Formula, Symmetry, Method, Remark, Energy of mixing from Mn2Cr3AlSe8 and Zn2Cr3AlSe8 in the R-3m structure [meV/atom]
MnZnCr3AlSe8, R3m, HSE12, doubtful: it includes the strain energy of another functional's geometry, 1.764